Calculated properties

Calculations on Mg$_{4}$Zn$_{3}$ (P6/mmm) with MS-B86bl yield a density of states within about 0.4 eV of the Fermi level of 0.312 states/eV per atom.
Calculations on Zr$_{2}$S (P6$_{3}$/mmc) with GFN1-xTB (tight binding) yield a density of states within about 0.4 eV of the Fermi level of 4.191 states/eV per atom.